1. Ca₆FNSi₂ (space group Fm-3m, cubic): GGA-PBEsol G_VRH 45.66 GPa, Young's modulus (Voigt–Reuss–Hill average) 107.2 GPa, single-crystal elastic constant C11 118.3 GPa, single-crystal elastic constant C12 22.90 GPa, single-crystal elastic constant C44 44.35 GPa, ν_VRH 0.173
2. Ba₆O₈Zr (space group Fm-3m, cubic): rigid-ion Morse (force field) G_VRH 31.79 GPa, Young's modulus (Voigt–Reuss–Hill average) 80.55 GPa, single-crystal elastic constant C11 116.9 GPa, single-crystal elastic constant C12 27.97 GPa, single-crystal elastic constant C44 25.33 GPa, ν_VRH 0.267
3. MoS₇TeW₃ (space group P3m1, trigonal): TM hole effective mass (harmonic mean over directions) 1.180 mₑ
4. BaKMo₆Te₆ (space group P-6, hexagonal): HSE V/N 26.5 Å³/atom
5. NiSn₄ (space group P3₁21, trigonal), in the IrSn₄ lattice: rev-vdW-DF2 density of states N(E) averaged over approximately E_F ± 0.4 eV 0.455 states/eV per atom
6. Bi₂LaLi₂Na (space group P-3m1, trigonal): GGA-PBEsol (remark: doubtful: the gap is so narrow that the bands may be inverted) hole effective mass (harmonic mean over directions) 0.270 mₑ
7. B₂Co₃Pd (space group Fmm2, orthorhombic): PBEsol+DMFT largest screened d-shell local moment in the paramagnetic phase 0.624 μB, largest instantaneous d-electron local moment 1.536 μB, mass enhancement m*/m 1.893
8. BiCd₂InO₆ (space group R3, rhombohedral): r²SCAN ΔH_f -1.33 eV/atom